We ran harmonic transition-state theory on rev-vdW-DF2 on N(CH3)2* + SiBr3* formation from SiBr3N(CH3)2* on the (210) plane of HfSi with a terminating Si layer (unit cell edges b < c < a) (remark: this method missed its lab check on barriers; the path may rise further; a lower path, on which other bonds change too, may exist; only an estimate, as no saddle converged) and found that its log10 of the forward rate constant in s⁻¹ (200 °C) is 6.4, its log10 of the forward rate constant in s⁻¹ (300 °C) is 7.2, its log10 of the forward rate constant in s⁻¹ (400 °C) is 7.8, its log10 of the backward rate constant in s⁻¹ (300 °C, per site at unit coverages) is -6.8 and its log10 of the reaction probability per collision from the gas (300 °C) is -1.3. When SiCl2N(C(CH3)(NCH3))(CH3)* → SiClN(C(CH3)(NCH3))(CH3)* + Cl* on the Co/Si-terminated CoSi2(110) surface is calculated with harmonic transition-state theory on RPBE//rev-vdW-DF2, the log10 of the forward rate constant in s⁻¹ (200 °C) is 11.6, the log10 of the forward rate constant in s⁻¹ (300 °C) is 11.8, the log10 of the forward rate constant in s⁻¹ (400 °C) is 12.0 and the log10 of the backward rate constant in s⁻¹ (300 °C, per site at unit coverages) is 9.7. When the reaction Hf(MeCp)2(NH3)* → Hf(MeCp)(NH3)* + (MeCp)* on Hf/N-terminated HfN(100) is calculated with harmonic transition-state theory on rev-vdW-DF2 (remark: this method missed its lab check on barriers), the log10 of the forward rate constant in s⁻¹ (200 °C) is 7.4, the log10 of the forward rate constant in s⁻¹ (300 °C) is 8.7, the log10 of the forward rate constant in s⁻¹ (400 °C) is 9.6 and the log10 of the backward rate constant in s⁻¹ (300 °C, per site at unit coverages) is 1.1. When the reaction Al(N(CH3)2)I* → Al(N(CH3)2)* + I* on Al/Cu-terminated η2-CuAl(001) (axes b < c < a) is calculated with harmonic transition-state theory on rev-vdW-DF2 (remark: this method missed its lab check on barriers), the log10 of the forward rate constant in s⁻¹ (200 °C) is 8.4, the log10 of the forward rate constant in s⁻¹ (300 °C) is 9.1, the log10 of the forward rate constant in s⁻¹ (400 °C) is 9.6 and the log10 of the backward rate constant in s⁻¹ (300 °C, per site at unit coverages) is 9.7. We ran harmonic transition-state theory on optB88-vdW//rev-vdW-DF2 on the reaction iPr-amd* → CH3CH(CH3)NC(CH3)NC(CH3)CH3* + H* on Al-terminated NiAl(100) (iPr-amd: N,N'-diisopropylacetamidinate) (remark: the same calculation in rev-vdW-DF2 missed its lab check on barriers) and found that its log10 of the forward rate constant in s⁻¹ (200 °C) is 6.8, its log10 of the forward rate constant in s⁻¹ (300 °C) is 7.7, its log10 of the forward rate constant in s⁻¹ (400 °C) is 8.3 and its log10 of the backward rate constant in s⁻¹ (300 °C, per site at unit coverages) is 4.8. We ran harmonic transition-state theory on rev-vdW-DF2 on cyclo[CH2CHCHCHCHCHCHCH]_ad + O_ad → cyclo[CCHCH2CHCHCHCHCH]_ad + OH_ad on the (100) surface of Rh (remark: this method missed its lab check on barriers) and found that its log10 of the forward rate constant in s⁻¹ (200 °C, per site at unit coverages) is 2.9, its log10 of the forward rate constant in s⁻¹ (300 °C, per site at unit coverages) is 4.6, its log10 of the forward rate constant in s⁻¹ (400 °C, per site at unit coverages) is 5.7 and its log10 of the backward rate constant in s⁻¹ (300 °C, per site at unit coverages) is 6.2. When H elimination from adsorbed AlH(CH3)2 to adsorbed Al(CH3)2 on Al-terminated RuAl(100) carrying 3.1 Cp/nm² (surface cell area 1.61 nm²) is calculated with harmonic transition-state theory on r2SCAN+rVV10//rev-vdW-DF2 (remark: the same calculation in rev-vdW-DF2 missed its lab check on clean surfaces' barriers; an adsorbed state may be short-lived), the log10 of the forward rate constant in s⁻¹ (200 °C) is 3.2, the log10 of the forward rate constant in s⁻¹ (300 °C) is 4.7, the log10 of the forward rate constant in s⁻¹ (400 °C) is 5.8 and the log10 of the backward rate constant in s⁻¹ (300 °C, per site at unit coverages) is 4.0. We ran harmonic transition-state theory on RPBE//rev-vdW-DF2 on the reaction Mo((CH3)3CN)2(N(CH3)2)2* → Mo((CH3)3CN)2(CH3NCH2)(N(CH3)2)* + H* on Mo(321) precovered with 5.4 CH3 per nm² (1.67 nm² cell) (remark: the layer rearranges into a higher form than its reference, and a lower one may exist; an adsorbed state may be short-lived; the barrier may be far too high, as the path may not begin at the reactant's lowest pose; the search may have missed a lower arrangement of the layer; may be too fast, as any rise to the separated fragments isn't counted; the reactant is unbound in this method, so this means little) and found that its log10 of the forward rate constant in s⁻¹ (200 °C) is -3.9, its log10 of the forward rate constant in s⁻¹ (300 °C) is -1.0 and its log10 of the forward rate constant in s⁻¹ (400 °C) is 1.0. We ran harmonic transition-state theory on optB88-vdW//rev-vdW-DF2 on the reaction NiCp(NO)* → Ni(NO)* + (Cp)* on Ni-terminated δ-Ni2Si(100) (axes b < a < c) (remark: the same calculation in rev-vdW-DF2 missed its lab check on barriers; an adsorbate's ring lies on the surface, and has nearly left its metal) and found that its log10 of the forward rate constant in s⁻¹ (200 °C) is 2.0, its log10 of the forward rate constant in s⁻¹ (300 °C) is 3.9 and its log10 of the forward rate constant in s⁻¹ (400 °C) is 5.3. We ran harmonic transition-state theory on r2SCAN+rVV10//rev-vdW-DF2 on the reaction Ru(CH2CHCH2)2(cod)* + O* → Ru(cyclo[CCH2CH2CHCHCH2CH2CH])(CH2CHCH2)2* + OH* on Ru(0001) precovered with 7.5 O per nm² (1.59 nm² cell, cod: 1,5-cyclooctadiene) (remark: the same calculation in rev-vdW-DF2 missed its lab check on clean surfaces' barriers; the barrier may be too high, as the path starts above the reactants' lowest state; may be too fast, as any rise to the separated fragments isn't counted) and found that its log10 of the forward rate constant in s⁻¹ (200 °C, per site at unit coverages) is -6.0, its log10 of the forward rate constant in s⁻¹ (300 °C, per site at unit coverages) is -2.8 and its log10 of the forward rate constant in s⁻¹ (400 °C, per site at unit coverages) is -0.6. We ran harmonic transition-state theory on RPBE//rev-vdW-DF2 on N2O* decomposition to NO* and N* on the (111) face of iridium carrying 3.1 acetylacetonate groups per square nanometer (1.61 nm² cell, acac: acetylacetonate) (remark: an adsorbed state may be short-lived; the layer has a lower arrangement that the search missed; the barrier may be far too high, as the path may not begin at the reactant's lowest pose; the search may have missed a lower arrangement of the layer; the reactant is unbound in this method, so this means little) and found that its log10 of the forward rate constant in s⁻¹ (200 °C) is 5.8, its log10 of the forward rate constant in s⁻¹ (300 °C) is 7.1 and its log10 of the forward rate constant in s⁻¹ (400 °C) is 8.0. When the reaction Zr(CH3)2Cp2* → Zr(CH3)Cp2* + CH3* on Si-terminated ZrSi2(021) (axes c < a < b) is calculated with harmonic transition-state theory on r2SCAN+rVV10//rev-vdW-DF2 (remark: the same calculation in rev-vdW-DF2 missed its lab check on barriers; the saddle is mainly another motion than the bond's breaking), the log10 of the forward rate constant in s⁻¹ (200 °C) is 7.1, the log10 of the forward rate constant in s⁻¹ (300 °C) is 8.1, the log10 of the forward rate constant in s⁻¹ (400 °C) is 8.8, the log10 of the backward rate constant in s⁻¹ (300 °C, per site at unit coverages) is -2.6 and the log10 of the reaction probability per collision from the gas (300 °C) is 0.0.